Relaxed structures from a DFT study of interstitial H near the interface of HfO2/SiO2 on Si0.75Ge0.25(001) strained to Si

They can include metastable forms and reference structures, such as a clean host or a free molecule. Learned potentials proposed many of the starting structures, and made any amorphous part.

A periodic cell (Ge44H9Hf66O260Si200, net moment 1 μB), relaxed in HSE06:
579
Lattice="10.8885 10.8885 0 -10.8885 10.8885 0 1.0626 -0.3853 38.1647" pbc="T T T"
O -2.598 8.153 0.138
O -8.072 13.668 0.096
O 2.819 13.668 0.095
O -2.6 19.042 0.142
Si -1.434 9.285 0.202
Si -6.867 14.761 0.231
Si 4.022 14.762 0.23
Si -1.434 20.171 0.206
Si 1.573 1.76 0.335
Si 1.976 7.079 0.297
Si -6.857 9.407 0.268
Si 4.04 9.409 0.281
Si 1.575 12.648 0.334
Si 1.97 17.964 0.294
Si -3.705 7 0.399
Si -3.705 17.888 0.405
Si -1.781 3.583 0.495
Si -3.416 12.705 0.498
Si 7.471 12.703 0.503
Si -1.78 14.473 0.491
Si 0.22 8.157 1.502
Ge -8.088 10.96 1.544
Ge 2.801 10.962 1.549
Si 0.22 19.042 1.505
Si 3.039 5.52 1.638
Ge -5.335 8.201 1.612
Ge 5.56 8.2 1.628
Si -2.404 10.954 1.633
Si 8.485 10.951 1.64
Si -5.239 13.679 1.616
Si 5.648 13.681 1.619
Si 3.038 16.41 1.637
Ge -2.612 5.406 1.735
Ge -2.611 16.292 1.737
Ge 0.036 2.774 1.762
Ge 0.035 13.663 1.758
Si -1.108 6.809 2.95
Ge -3.914 9.637 2.948
Si -6.623 12.278 2.929
Si 4.264 12.282 2.935
Ge 1.519 4.235 2.99
Si -9.402 9.544 2.967
Si 1.484 9.546 2.968
Ge 6.982 9.633 2.969
Ge 1.518 15.125 2.987
Si -1.106 17.693 2.954
Si -4.008 4.12 3.133
Si -6.585 6.829 3.096
Si 4.303 6.824 3.103
Si -4.008 15.003 3.132
Si -1.153 1.312 3.17
Si -1.155 12.201 3.165
Ge 2.899 2.752 4.339
Ge -2.53 8.184 4.318
Ge 2.893 13.647 4.342
Ge -2.517 19.062 4.336
Si -2.576 2.739 4.415
Si 0.161 5.529 4.426
Si -8.009 8.223 4.359
Si 2.875 8.221 4.358
Si -5.311 10.948 4.362
Si 5.576 10.952 4.37
Si -2.577 13.622 4.415
Si 0.164 16.415 4.431
Si -5.276 5.503 4.506
Si 5.614 5.492 4.508
Si -10.661 10.864 4.465
Si 0.22 10.866 4.463
Si 1.524 6.878 5.736
Si -1.204 9.545 5.744
Si -3.951 12.275 5.732
Si 6.937 12.284 5.736
Si 1.531 17.766 5.736
Si 1.556 1.391 5.79
Si -1.194 4.123 5.766
Si 4.22 4.121 5.766
Si -3.887 6.869 5.804
Si 7.005 6.851 5.81
Si 9.707 9.539 5.757
Si -6.639 9.574 5.753
Si 4.241 9.572 5.753
Si 1.545 12.286 5.788
Si -1.195 15.006 5.767
Si 4.215 15.023 5.763
Si 0.175 2.76 7.139
Si -2.522 5.512 7.144
Ge 2.861 5.496 7.135
Ge 0.113 8.169 7.133
Si 5.614 8.216 7.143
Ge -2.575 10.918 7.123
Ge 8.319 10.915 7.111
Si 2.915 10.957 7.145
Ge -5.316 13.619 7.124
Ge 5.567 13.638 7.12
Ge 2.865 16.396 7.146
Si -5.27 8.229 7.156
Si -7.955 10.955 7.152
Si 0.167 13.649 7.15
Si -2.52 16.379 7.158
Ge 0.147 19.059 7.154
Si -1.19 1.399 8.49
Si 1.501 4.129 8.533
Ge -3.944 4.174 8.499
Si 4.268 6.837 8.508
Si -6.614 6.85 8.524
Ge -9.353 9.593 8.52
Ge 1.478 9.607 8.488
Si 6.962 9.563 8.528
Si -1.203 12.294 8.512
Ge -3.934 15.02 8.515
Si 1.498 15.026 8.534
Si -1.211 6.824 8.584
Si -3.923 9.571 8.554
Si -6.633 12.281 8.577
Si 4.242 12.292 8.555
Si -1.203 17.709 8.576
Ge -2.575 2.755 9.882
Si 2.906 2.818 9.887
Si -5.306 5.504 9.926
Si 0.159 5.466 9.935
Si 5.579 5.475 9.901
Ge -7.963 8.204 9.945
Si -2.573 8.212 9.93
Ge 2.856 8.189 9.865
Si 8.316 8.21 9.904
Si 0.089 10.928 9.893
Si 5.637 10.945 9.89
Si 11.001 10.922 9.871
Si -5.233 10.953 9.939
Si 2.9 13.711 9.881
Si 0.168 16.369 9.94
Ge -2.57 13.627 9.952
Si 1.512 1.413 11.107
Si 1.49 12.326 11.108
Si 6.936 6.834 11.214
Si 4.242 9.588 11.161
Si -1.233 4.125 11.259
Si 4.264 4.142 11.341
Si 1.508 6.832 11.303
Si -3.946 6.853 11.267
Si -6.545 9.579 11.278
Si -1.246 9.579 11.336
Si 9.662 9.573 11.294
Si 6.951 12.301 11.31
Si 4.257 15.037 11.333
Si -1.226 15.052 11.285
Si 1.517 17.731 11.322
Si -3.931 12.28 11.41
Ge 0.113 2.654 12.522
Ge 5.488 8.144 12.549
Ge -7.963 11.022 12.485
Ge 2.887 11.01 12.46
Ge 0.131 13.591 12.547
Ge -2.604 5.486 12.668
Si 2.915 5.548 12.684
Ge -5.233 8.208 12.745
Si 0.149 8.204 12.656
Si 8.3 10.943 12.665
Si 5.615 13.65 12.721
Ge -2.598 16.433 12.681
Si 2.933 16.454 12.696
Si 0.16 19.118 12.667
Si -2.591 10.901 12.799
Si -5.267 13.686 12.782
Si 1.575 9.624 13.845
Ge 1.51 4.074 13.855
Si -9.269 9.621 13.857
Ge 6.755 9.639 13.907
Ge 1.515 15.016 13.899
Si -1.195 6.861 14.047
Si 9.718 12.191 14.045
Si 4.214 12.258 14.002
Si -6.642 12.248 14.057
Si -1.161 12.248 14.064
Si 6.942 14.995 14.136
Si -1.219 17.828 14.075
Si 4.168 6.937 14.154
Si -3.93 15.084 14.17
Si 4.208 17.813 14.181
Ge -3.882 9.542 14.343
Si 2.588 2.51 15.216
Si -0.027 5.217 15.195
Si 2.602 13.415 15.209
Si -0.038 16.171 15.213
Si 0.512 0.178 15.294
Si -2.22 2.962 15.293
Si -7.655 8.788 15.327
Si 3.203 8.809 15.298
Si 4.991 10.453 15.281
Si 0.505 11.094 15.295
Si -2.217 13.91 15.316
Si -5.076 5.755 15.444
Si 5.864 5.921 15.431
Si -5.866 10.446 15.372
Si -2.669 7.834 15.619
O 1.504 1.402 15.738
O 1.525 12.297 15.713
O -1.127 4.107 15.751
O 6.952 7.096 15.767
Si 8.374 7.893 15.816
H 8.211 9.368 15.771
O -1.132 15.06 15.783
O -3.862 6.758 15.87
H 0.732 5.821 16.308
H 0.714 16.773 16.333
O 3.053 3.318 16.544
O 8.174 13.07 16.641
O 3.117 14.119 16.575
O 0.292 10.275 16.706
H 5.413 10.82 16.662
O -2.72 13.121 16.656
O 0.282 21.115 16.694
O 2.46 8.683 16.786
H -5.633 10.874 16.781
O 2.464 19.548 16.801
O 5.242 5.51 16.882
O 5.137 16.252 16.875
O -2.016 8.05 17.115
O -1.939 18.575 17.318
Si 1.259 9.365 17.661
Si 1.288 20.272 17.673
Si 2.625 3.424 18.097
Si 2.678 14.156 18.127
O 6.533 14.421 18.075
O -4.356 14.485 18.081
O 1.105 4.02 18.228
O -0.863 5.896 18.166
Si -2.992 13.615 18.171
Si 7.906 13.574 18.154
Si 5.376 4.708 18.267
Si -1.112 7.485 18.346
O 0.319 8.231 18.324
O 1.154 14.71 18.276
Si 5.357 15.503 18.28
O -0.546 16.717 18.368
O 0.389 19.172 18.444
Si -0.941 18.26 18.524
O -1.608 3.432 18.623
O 3.872 4.274 18.722
O 2.773 12.678 18.743
O -1.601 14.321 18.657
Si -0.363 4.484 18.803
O -8.89 10.326 18.778
O -8.167 12.851 18.752
O 3.892 15.013 18.795
O 1.931 10.214 18.862
Si -0.257 15.231 18.907
O -3.413 12.396 19.123
O 7.518 12.351 19.115
O -4.93 5.554 19.454
O 5.973 5.602 19.479
Si 2.092 11.588 19.705
Si -8.786 11.682 19.657
O -1.864 7.739 19.787
O -1.751 18.524 19.921
O 0.6 1.29 20.04
O 6.739 10.031 20.149
O -4.195 10.071 20.133
O 0.61 12.156 20.085
O -0.16 4.71 20.377
Si -3.329 11.43 20.406
Si 7.588 11.405 20.412
O -0.067 15.384 20.489
O -1.732 11.142 20.588
O 9.183 11.13 20.617
Si -4.495 5.171 20.969
O -7.923 11.47 20.999
Si -4.483 16.066 20.983
O 2.948 11.405 21.054
Si -0.445 1.027 21.216
O -3.056 4.51 21.247
Si -0.471 11.893 21.233
O -3.035 15.419 21.252
Si -1.678 7.97 21.383
Hf -4.873 8.784 21.45
Hf 6.034 8.766 21.471
Si -1.649 18.827 21.499
O -5.589 15.031 21.596
O 5.283 15.045 21.606
O -4.493 6.644 21.666
O 6.395 6.632 21.712
O 3.276 5.747 21.835
O -0.509 8.918 21.77
O -3.785 12.081 21.804
O 7.109 12.066 21.797
O 3.24 16.631 21.844
O -0.548 19.849 21.889
Hf -1.165 4.45 21.989
O -6.714 8.206 22.027
Hf -1.17 15.293 22.048
O -0.828 2.4 22.066
O 4.186 8.21 22.068
O -0.863 13.245 22.112
O -1.563 6.555 22.227
O -3.021 8.544 22.201
O 2.866 3.138 22.315
O 1.585 7.688 22.309
O 7.866 8.504 22.259
O 2.868 14.011 22.347
O -1.516 17.421 22.345
O 1.575 18.604 22.316
Si 3.906 4.352 22.355
Si 3.89 15.243 22.365
O 0.243 0.288 22.486
Si 3.042 7.172 22.543
O 0.178 11.133 22.509
Si 3.031 18.071 22.533
O -5.444 10.234 22.739
O 5.455 10.225 22.745
Hf -7.742 11.924 22.912
Hf 3.147 11.901 22.959
O 0.402 4.794 23.314
Hf 0.719 9.208 23.292
O 0.395 15.663 23.348
Hf 0.741 20.131 23.331
O -8.245 9.959 23.441
Hf -3.301 6.621 23.489
O 2.614 9.93 23.462
Hf -3.309 17.488 23.54
Hf -4.295 11.717 23.689
Hf 6.604 11.716 23.687
O -5.992 12.796 23.731
O 4.914 12.8 23.735
O 1.618 1.82 23.9
O 1.594 12.687 23.896
O 3.854 4.574 24.012
O -4.405 4.995 23.993
O 3.85 15.473 24.02
O -4.416 15.858 24.009
Hf -0.426 1.541 24.107
O -2.022 4.849 24.106
Hf -0.44 12.399 24.136
O 3.361 7.185 24.216
O -4.994 7.591 24.213
O 5.889 7.576 24.25
O -2.474 12.842 24.196
O 8.428 12.857 24.167
O -2.03 15.714 24.162
O 3.365 18.092 24.206
Hf 1.857 3.826 24.345
Hf -6.422 9.184 24.298
Hf 4.465 9.168 24.294
Hf 1.857 14.695 24.36
O 0.587 7.805 24.823
O 0.595 18.706 24.839
Hf -0.456 6.016 24.897
O -2.15 7.423 24.947
O -0.238 10.575 24.906
O 10.664 10.609 24.895
Hf -0.453 16.911 24.903
O -2.151 18.312 24.977
O -4.652 10.137 25.059
O 6.23 10.14 25.064
Hf 5.044 5.885 25.173
O 3.72 11.211 25.228
Hf -3.388 14.465 25.207
Hf 7.514 14.48 25.179
Hf 5.052 16.791 25.154
O -7.161 11.198 25.256
O 0.124 3.053 25.421
O 0.131 13.922 25.44
O 1.382 5.467 25.629
O 1.386 16.357 25.632
O -4.32 12.543 25.698
O 6.594 12.549 25.691
Hf -6.356 13.052 25.872
Hf 4.555 13.06 25.87
O 2.719 3.002 26.066
O 2.731 13.872 26.069
O -5.305 14.871 26.121
O 5.6 14.879 26.095
Hf 2.164 7.301 26.18
O -7.169 8.758 26.196
O 3.716 8.759 26.191
Hf 2.171 18.187 26.184
O 6.709 6.239 26.504
O -4.184 6.256 26.496
O 3.757 6.009 26.684
O -2.277 9.747 26.689
O 8.625 9.753 26.69
O 3.768 16.895 26.676
O -1.097 5.981 26.771
O -1.084 16.868 26.785
Hf -2.581 7.563 26.946
Hf -4.055 10.629 26.924
Hf 6.842 10.628 26.922
O 1.47 0.761 27.027
Hf 8.31 7.561 26.967
O 1.291 9.101 27.039
Hf -0.356 10.401 26.961
Hf 10.54 10.42 26.956
O 1.46 11.638 27.024
O 1.289 19.995 27.044
O -2.892 3.741 27.075
Hf -7.859 10.452 27.088
Hf 3.028 10.456 27.071
O -2.9 14.619 27.098
O -0.949 1.445 27.21
O -0.958 12.317 27.213
Hf 0.945 2.699 27.326
Hf 0.944 13.574 27.336
O -6.196 11.783 27.528
O 4.704 11.77 27.509
O -4.386 8.811 27.728
O 6.516 8.808 27.73
Hf -4.37 4.903 28.06
Hf -4.372 15.79 28.081
O 1.947 6.884 28.236
O -0.903 7.921 28.179
O 1.958 17.776 28.238
O -0.909 18.803 28.201
O 7.269 12.014 28.349
O -0.495 3.901 28.366
O -3.624 12.007 28.355
O -0.496 14.776 28.374
O 2.246 3.769 28.49
Hf 8.881 13.374 28.546
O 2.245 14.656 28.49
Hf -2.009 13.361 28.554
O 4.914 14.555 28.629
Hf 3.386 5.451 28.668
O -2.856 6.161 28.708
O -5.979 14.566 28.662
Hf 3.389 16.336 28.66
O -2.855 17.042 28.723
Hf -0.925 5.844 28.91
Hf -0.922 16.721 28.919
O -5.663 6.38 29.015
O 5.222 6.388 29.018
O -8.112 9.7 29.05
O 2.78 9.702 29.035
O -0.261 10.309 29.04
O 10.628 10.314 29.032
Hf 0.842 8.493 29.142
Hf 0.837 19.38 29.145
Hf -5.292 12.755 29.372
Hf 5.6 12.755 29.365
O 0.921 1.852 29.525
O 0.924 12.735 29.523
Hf -5.12 8.319 29.557
Hf 5.768 8.326 29.557
O -3.587 14.328 29.582
O 7.301 14.339 29.571
O -5.48 10.472 29.82
O 5.407 10.475 29.816
O -7.157 12.383 30.07
O 3.733 12.384 30.058
O 0.178 6.924 30.277
O 0.189 17.801 30.28
Hf 2.354 2.954 30.37
O -1.615 12.74 30.443
O 9.269 12.746 30.434
Hf 2.356 13.841 30.37
O 2.886 5.094 30.546
O -3.506 8.205 30.535
O 7.38 8.208 30.537
O 2.899 15.975 30.542
Hf -7.273 10.355 30.694
Hf 3.609 10.355 30.686
Hf 10.891 11.357 30.748
Hf 0.007 11.354 30.752
O -1.345 4.636 30.911
O -1.347 15.521 30.916
O 0.913 9.342 31.05
O -6.472 8.469 31.064
O 4.411 8.472 31.061
O 0.892 20.229 31.05
O -5.035 13.365 31.415
O 5.852 13.373 31.405
Hf -2.96 14.11 31.57
Hf 7.929 14.114 31.561
O 1.943 0.828 31.765
O 1.06 3.669 31.831
O 1.951 11.722 31.762
O 1.06 14.559 31.827
Si -0.308 4.481 32.127
Si -3.173 8.391 32.101
Si 7.713 8.392 32.103
Si -0.307 15.367 32.131
O 3.506 3.372 32.225
O -3.819 4.909 32.238
O 3.505 14.257 32.228
O -3.821 15.795 32.243
Hf 0.273 7.849 32.304
Hf 0.269 18.734 32.306
O 2.395 7.2 32.425
O -1.716 7.827 32.359
O -1.008 10.963 32.445
O 9.876 10.973 32.442
O 2.395 18.087 32.423
O -1.72 18.711 32.359
O -3.42 9.933 32.488
O 7.467 9.933 32.491
Hf 2.514 5.173 32.623
Hf 2.515 16.06 32.62
Si -6.064 13.471 32.676
Si 4.829 13.474 32.674
O 0.351 5.795 32.776
O -3.073 12.574 32.8
O 7.808 12.578 32.793
O 0.351 16.681 32.782
O -4.383 7.573 32.911
O 6.503 7.574 32.912
O -7.677 9.825 32.866
O 3.215 9.828 32.865
O -6.643 11.993 33.045
O 4.255 11.994 33.043
O 4.726 5.938 33.103
Hf -6.834 7.937 33.125
Hf 4.054 7.94 33.125
Si -2.476 11.116 33.093
Si 8.409 11.122 33.091
O 4.728 16.826 33.102
O -1.127 3.574 33.231
Si -4.513 5.925 33.245
Si 6.373 5.925 33.248
Si -8.151 11.347 33.155
Si 2.746 11.35 33.153
O -1.125 14.459 33.235
O -5.468 14.19 34.012
O 5.424 14.193 34.01
O 0.293 8.708 34.092
O 0.29 19.595 34.093
O 1.909 0.771 34.465
O 1.915 11.664 34.462
O 2.434 5.191 34.584
O 2.436 16.077 34.58
O -3.706 5.829 34.657
O -2.631 10.938 34.715
O 8.256 10.945 34.714
O -3.709 16.719 34.661
Si -0.917 3.42 34.891
Si -0.917 14.307 34.894
O 3.416 7.598 34.979
O 3.414 18.483 34.979
O 0.609 2.872 35.23
O 0.61 13.761 35.233
O -1.267 4.896 35.431
O -1.633 7.451 35.4
O -2.104 13.373 35.425
O 8.783 13.378 35.424
O -1.272 15.782 35.434
O -1.634 18.338 35.404
O 3.473 2.519 35.489
Si -0.14 8.129 35.523
O 3.475 13.411 35.488
Si -5.792 13.666 35.536
Si 5.099 13.67 35.535
Si -0.141 19.015 35.525
Si 1.942 1.944 35.592
Si -2.408 6.049 35.617
Si 2.434 6.443 35.6
Si 1.945 12.834 35.591
Si -2.412 16.937 35.622
Si 2.433 17.327 35.599
Si -3.096 12.115 35.717
Si 7.793 12.119 35.718
O -4.706 12.442 35.661
O 6.183 12.446 35.663
O 0.93 6.976 35.881
O 0.928 17.86 35.877
O -0.092 9.201 36.772
O -5.465 14.658 36.79
O 5.425 14.661 36.789
O -0.091 20.085 36.776
O 1.847 1.251 37.049
O 1.851 12.138 37.047
O 2.829 5.873 37.073
O -3.033 5.986 37.112
O 2.824 16.755 37.071
O -3.036 16.876 37.117
H -5.154 9.598 37.222
H 5.749 9.599 37.238
O -2.797 11.662 37.226
O 8.093 11.665 37.227
H -0.227 3.632 37.34
H -0.225 14.527 37.339
O -6.914 7.93 37.969
O 3.986 7.931 37.977
